{"compound": "wurtzite carborundum", "method": "GGA-PBEsol", "median optical transition energy E_med [eV]": 7.116}
{"compound": "monoclinic Al2Ga2TeSeS2", "space_group": "Cm", "method": "HSE06+D3(BJ)", "median optical transition energy E_med [eV]": 5.861}
{"compound": "monoclinic Lu4Te3S2O2", "space_group": "C2", "method": "r²SCAN", "remark": "doubtful: the k-mesh, or the interpolation on it, may be too coarse", "median optical transition energy E_med [eV]": 4.329}
{"compound": "orthorhombic LiAgAl2Sn2Se8", "space_group": "Imm2", "method": "r²SCAN", "median optical transition energy E_med [eV]": 4.694, "ΔE_mix vs. Imma AgAlSnSe4 and Imma LiAlSnSe4 [meV per atom]": 0.169}
{"compound": "triclinic In4HfSn2O12", "space_group": "P1", "method": "DSH", "median optical transition energy E_med [eV]": 11.17}
{"compound": "cubic anhydrous magnesium sulfate (MgSO4)", "space_group": "F-43m", "method": "SCAN0", "median optical transition energy E_med [eV]": 16.48}
{"compound": "Ga3NP2", "space_group": "I-4m2", "method": "GGA-PBEsol", "median optical transition energy E_med [eV]": 4.611}
{"compound": "triclinic KNa3H4S4", "space_group": "P1", "method": "TASK", "median optical transition energy E_med [eV]": 10.74}
{"compound": "monoclinic Ge8Se2TeS5", "space_group": "Cm", "method": "GW (G0W0@HSE06)", "remark": "doubtful", "median optical transition energy E_med [eV]": 1.980}
{"compound": "orthorhombic GaAl3P4", "space_group": "Pmm2", "system": "-0.75% biaxial strain in the (100) plane ({110} of the parent cubic lattice)", "method": "r²SCAN", "median optical transition energy E_med [eV]": 5.159}
{"compound": "monoclinic La6AgAuO12", "space_group": "C2/m", "method": "HSE", "median optical transition energy E_med [eV]": 8.783}
{"compound": "monoclinic MoW3S4Se4", "space_group": "Pm", "method": "B3PW91", "median optical transition energy E_med [eV]": 5.499}
{"compound": "CsSr2SbO5", "space_group": "Immm", "method": "r²SCAN", "median optical transition energy E_med [eV]": 9.810}
{"compound": "orthorhombic La2SSe2", "space_group": "Cmcm", "method": "r²SCAN", "median optical transition energy E_med [eV]": 5.243}
{"compound": "trigonal Ga5AlN5As", "space_group": "P3", "system": "substitutional In on the Ga site (site 3 of 3), with 20% indium", "method": "GGA-PBEsol", "median optical transition energy E_med [eV]": 5.625}
{"compound": "cubic IrAsSe", "space_group": "P2_13", "method": "HSE", "median optical transition energy E_med [eV]": 5.113}